We ran PBEsol on NbTa4HfC6 [P3m1] (-1.2% [11-20] uniaxial strain) and found that its unit-cell parameter a is 3.157 Å, its c-axis lattice parameter is 15.53 Å, its ρ is 13.32 g/cm³, its nearest-neighbor distance averaged over all atoms is 2.218 Å, its shortest bond length from Hf to its first coordination sphere is 2.261 Å and its longest Hf bond length in the first coordination shell is 2.283 Å. We ran PBE on ordered Mg0.5Zn0.5O [R-3m] (+1.2% [0001] uniaxial strain) and found that its unit-cell parameter a is 3.034 Å, its c-axis lattice parameter is 14.99 Å, its ρ is 5.073 g/cm³, its nearest-neighbor distance averaged over all atoms is 2.139 Å, its shortest bond length from Mg to its first coordination sphere is 2.126 Å and its longest Mg bond length in the first coordination shell is 2.126 Å. When ZnAg2O2 [P21/c] is calculated with PBE, the unit-cell parameter a is 8.364 Å, the b-axis length is 5.767 Å, the c-axis lattice parameter is 6.233 Å, the ρ is 6.918 g/cm³, the nearest-neighbor distance averaged over all atoms is 2.061 Å and the β (conventional cell) is 90.53 deg. We ran PBE on ZrMo3Fe3Ge6 [Cmm2] (remark: not the ground state) and found that its unit-cell parameter a is 5.205 Å, its b-axis length is 9.209 Å, its c-axis lattice parameter is 8.412 Å, its ρ is 8.091 g/cm³ and its nearest-neighbor distance averaged over all atoms is 2.607 Å. We ran PBEsol on IrRh2Al3 [C2/m] and found that its unit-cell parameter a is 8.433 Å, its b-axis length is 5.951 Å, its c-axis lattice parameter is 6.663 Å, its ρ is 10.03 g/cm³, its nearest-neighbor distance averaged over all atoms is 2.569 Å and its β (conventional cell) is 108.5 deg. When In9Mn4Y11 [Cmmm] is calculated with PBE, the unit-cell parameter a is 14.63 Å, the b-axis length is 21.97 Å and the c-axis lattice parameter is 3.694 Å. We ran PBEsol on SnHfSr2O6 [I4/m] ((001) biaxial strain, ε = +3%) and found that its unit-cell parameter a is 5.869 Å, its c-axis lattice parameter is 8.088 Å, its ρ is 6.776 g/cm³, its nearest-neighbor distance averaged over all atoms is 2.177 Å, its shortest bond length from Hf to its first coordination sphere is 2.026 Å and its longest Hf bond length in the first coordination shell is 2.100 Å. When Ba3HfTi2O9 [Cmm2] is calculated with PBEsol, the unit-cell parameter a is 5.687 Å, the b-axis length is 17.06 Å, the c-axis lattice parameter is 4.131 Å, the ρ is 6.877 g/cm³ and the nearest-neighbor distance averaged over all atoms is 2.112 Å.